## bare molybdenum(110), MoO2Cl2 adsorbed on a full inhibitor layer of ethanethiol (bound by EtSH → C2H5S* + ½ H2; 5.9 per nm²), lateral cell area: 1.54 nm²
rev-vdW-DF2//r2SCAN+rVV10 results
remark: not checked against measurements; it binds more strongly between the inhibitors; the adsorbed precursor is ionized, so this holds only at about one per cell
molecular adsorption energy (negative if bound): -1.06 eV

## B19 WIr (space group Pmma, No. 51), (011) single crystal, transport along [100], fully diffuse surface scattering (p = 0)
r2SCAN + a Boltzmann size-effect model results
remark: not checked against measurements; its bulk resistivity comes from a calculation that missed its lab check
square-wire resistivity at 295 K (5 nm wide): 23.9 μΩ cm
square-wire resistivity at 295 K (10 nm wide): 18.2 μΩ cm
square-wire resistivity at 295 K (20 nm wide): 15.0 μΩ cm